Calculated properties

Calculations on the H₂* + O* → OH* + H* step on the Al/Ru-terminated (110) facet of RuAl with optB88-vdW//rev-vdW-DF2 (remark: not checked against measurements) yield a reaction energy (each species adsorbed separately) of 0.09 eV. Calculations on the etch step (*N)2(*NH)Si(NH2) + HCl(g) + H2O(g) → (*N)2(*NH)SiCl + H2O(g) + NH3(g) (HCl replacing NH2, with H2O as the proton's relay) on β-Si₃N₄(0001) with 6.0 × 10^14 cm⁻² NH₂ and 6.0 × 10^14 cm⁻² NH (A = 1.50 nm² per surface cell) with rev-vdW-DF2//r2SCAN+rVV10 (remark: not checked against measurements) yield a reaction energy (from the separated reactants to the separated products) of -0.43 eV, a reaction energy (from the separated reactants to the adsorbed products, before desorption) of -1.14 eV and a desorption energy of both gaseous products of 0.71 eV. With optB88-vdW//rev-vdW-DF2, we obtain for the reaction Ti(CH3CH(CH2)O)(CH3CH(CH3)O)3* → Ti(CH3CH(CH3)O)3* + CH3CH(CH2)O* on Si/Ti-terminated C54-TiSi2(131) (axes a < b < c) (remark: this method puts whole depositions too far uphill) a reaction energy (each species adsorbed separately) of -1.38 eV. Calculations on the N(CH₃)₂* → CH₃N* + CH₃* step on Al-terminated D0₂₃ ZrAl₃(110) with RPBE//rev-vdW-DF2 (remark: not checked against measurements) yield a reaction energy (each species adsorbed separately) of -0.07 eV. With optB88-vdW//rev-vdW-DF2, we obtain for SiBr(CH₃)₂* → Si(CH₃)₂* + Br* on W(110) (remark: not checked against measurements) a reaction energy (each species adsorbed separately) of -2.88 eV. With r2SCAN+rVV10//rev-vdW-DF2, we obtain for the reaction CH2CHNCCH2* → CH2CNCCH2* + H* on Co/Si-terminated CoSi2(110) (remark: not checked against measurements; the surface itself rearranges) a reaction energy (each species adsorbed separately) of 0.08 eV. Calculations on CH₃CH₂I(ads) → CH₃CHI(ads) + H(ads) on Ir(111) at an I precoverage of 4.8 nm⁻² (lateral cell area: 1.03 nm²) with RPBE//rev-vdW-DF2 (remark: not checked against measurements; an adsorbed state may be short-lived) yield a reaction energy (each species adsorbed separately) of 0.65 eV. With HSE06-D3(BJ)//r2SCAN+rVV10, we obtain for the reaction As (adatom) + P (top layer) → As (top layer) + P (adatom) (an adatom's exchange into the top layer) on clean GaP(110) (1.25 nm² cell) (remark: not checked against measurements) a reaction energy of 0.33 eV. With PBE0-D3(BJ) on r2SCAN+rVV10 geometries, we obtain for the reaction Si-O + NH3 → Si-NH2 + H-O of one molecule with one Si-O bond in x = 1.5 composition of a-SiOₓ modeled by Si₄₄O₆₆ (one site chosen for a low TS energy: bond length 1.64 Å, Si under attack bound to 3 O and 1 Si, departing O bound to 2 Si, ∠Si–O–Si = 141°) (remark: the same calculation in r2SCAN+rVV10 missed its lab check on reaction energies; the glass is a bond-switching model) a reaction energy (from the free gas and the empty glass, negative if favourable) of 0.40 eV. With r2SCAN+rVV10//rev-vdW-DF2, we obtain for the reaction Al(Me-amd)(CH3)* → Al(CH3)* + Me-amd* on Al-terminated Ni2Al3(10-11) (Me-amd: N,N'-dimethylacetamidinate) (remark: this method puts whole depositions too far uphill) a reaction energy (each species adsorbed separately) of -0.04 eV. With optB88-vdW//rev-vdW-DF2, we obtain for the elementary step CH₃CH₂I* → C₂H₅* + I* on CO-covered Mo(110) with 10.7 preadsorbed CO per nm² (lateral cell area: 1.12 nm²) (remark: not checked against measurements) a reaction energy (each species adsorbed separately) of -0.59 eV. Calculations on the reaction TiCl* → Ti* + Cl* on Al-terminated Al3Ti(110) precovered with 5.7 Al(CH3) per nm² (1.4 nm² cell) with optB88-vdW//rev-vdW-DF2 (remark: this method puts whole depositions too far uphill; the layer rearranges into a lower form than its reference; an adsorbed state may be short-lived; the layer has a lower arrangement that the search missed; the search may have missed a lower arrangement of the layer) yield a reaction energy (each species adsorbed separately) of 0.41 eV. With optB88-vdW//rev-vdW-DF2, we obtain for the reaction Ni(dmap)2* → Ni(dmap)* + dmap* on Ni/Si-terminated NiSi(111) precovered with 10.4 O per nm² (1.54 nm² cell, dmap: 1-dimethylamino-2-propoxide) (remark: this method puts whole depositions too far uphill; the surface itself rearranges; the layer rearranges into a lower form than its reference; an adsorbed state may be short-lived; the layer has a lower arrangement that the search missed; may include a further rebuilding of the surface) a reaction energy (each species adsorbed separately) of -3.27 eV. With optB88-vdW//rev-vdW-DF2, we obtain for the reaction Al(CH3CH(CH2)CH3)3* → Al(CH3CH(CH2)CH3)2* + CH3CH(CH2)CH3* on Al/Cu-terminated θ-CuAl2(101) (remark: this method puts whole depositions too far uphill) a reaction energy (each species adsorbed separately) of -0.55 eV. With r2SCAN+rVV10//rev-vdW-DF2, we obtain for the splitting of surface-bound C₂H₂ into surface-bound CHC and one hydrogen adatom on the molybdenum/silicon-terminated (110) face of tetragonal MoSi₂ (remark: not checked against measurements) a reaction energy (each species adsorbed separately) of 1.11 eV. With rev-vdW-DF2, we obtain for H₂(ad) → 2 H(ad) on the Me-amd-precovered Rh(111) surface, 2.5 Me-amd per nm² (1.57 nm² cell, Me-amd: N,N'-dimethylacetamidinate) (remark: not checked against measurements; it may split as it lands) a reaction energy (each species adsorbed separately) of -0.66 eV. Calculations on the reaction Si-N + H2 → Si-H + H-N of one molecule with one Si-N bond in Si₄O₅N₂ glass (a single 1.74 Å bond taken as typical, Si under attack has 2 Si–O and 2 Si–N bonds, leaving N bridges 3 Si with angles of 115° and 126° to the attacked bond) with rev-vdW-DF2 on r2SCAN+rVV10 geometries (remark: the same calculation in r2SCAN+rVV10 missed its lab check on reaction energies; a learned potential made the glass) yield a reaction energy (from the free gas and the empty glass, negative if favourable) of 0.87 eV. Calculations on the reaction O-SiHCl2* + O → O-SiCl2* + OH (hydrogen abstraction by a radical; following O-H* + SiHCl3 → O-SiHCl2* + HCl; the grafted Si is bonded to one O of the surface) on α-cristobalite SiO₂(101) with a single-silanol surface concentration of 4.9 × 10¹⁴ cm⁻² (lateral cell size 1.63 nm²) with RPBE//r2SCAN+rVV10 (remark: not checked against measurements; other bonds change too) yield a reaction energy (from the separated reactants to the separated products) of -0.33 eV. With HSE06-D3(BJ)//r2SCAN+rVV10, we obtain for the reaction SnH2* → SnH* + H* (decomposition of an adsorbed fragment; the group's H moves to a surface Ge atom that is bonded to its site) bridging neighbouring atoms of two dimers in one row (Ge and Ge) on otherwise bare Si(001) 2×1 surface whose outermost layer is Ge (lateral cell size 2.36 nm²) (remark: not checked against measurements; the reference surface relaxed to a lower form) a reaction energy of -0.28 eV and a reaction energy (to the product, at the best site found) of -0.72 eV. With RPBE//r2SCAN+rVV10, we obtain for the etch step (*Ge)GeBr3 + F(g) → *Ge• + GeBr3F(g) (F• breaking the last Ge-Ge back bond; once the site has reacted with 2 Br2) on Ge(100)-(2×1) slab fully Br-capped at the dimers, one Br per dimer atom (A = 1.28 nm² per surface cell) (remark: not checked against measurements; includes the strain of a crowded layer; other bonds change too) a reaction energy (from the separated reactants to the separated products) of -7.20 eV, a reaction energy (from the separated reactants to the adsorbed products, before desorption) of -6.93 eV and a desorption energy of the gaseous product of -0.27 eV. Calculations on the surface reaction SiH₃Cl* → SiH₂Cl* + H* over IrSi(011), Si-terminated, axes b < a < c, with a preadsorbed Ir density of 19.1 per nm² (lateral cell area: 1.57 nm²) with rev-vdW-DF2 (remark: not checked against measurements; it may split as it lands; an adsorbed state may be short-lived) yield a reaction energy (each species adsorbed separately) of -1.88 eV. Calculations on the dissociation of adsorbed Al(N(CH₃)₂)2Cl into adsorbed Al(N(CH₃)₂)2 and Cl on Al-terminated NiAl(100) with r2SCAN+rVV10//rev-vdW-DF2 (remark: this method puts whole depositions too far uphill) yield a reaction energy (each species adsorbed separately) of 0.15 eV. With r2SCAN+rVV10//rev-vdW-DF2, we obtain for the reaction Ti(CH2)(CH3)Cp2* → Ti(CH3)Cp2* + CH2* on Si/Ti-terminated Ti5Si3(0001) (remark: this method puts whole depositions too far uphill; a bond is so stretched that an adsorbate may be little more than its pieces; run without spin, with rev-vdW-DF2's change with spin added; the program warned about an electronic state; an adsorbate's ring lies on the surface, and has nearly left its metal) a reaction energy (each species adsorbed separately) of -1.89 eV. Calculations on the etch step *Al + *OH + HF(g) → *Al-F + H2O(g) (HF turning OH into H2O; once the site has reacted with 1 HF) on clean α-Al₂O₃(11̄02) surface (1.22 nm² slab model) with rev-vdW-DF2//r2SCAN+rVV10 (remark: not checked against measurements; other bonds change too) yield a reaction energy (from the separated reactants to the separated products, at the best site found) of 0.13 eV.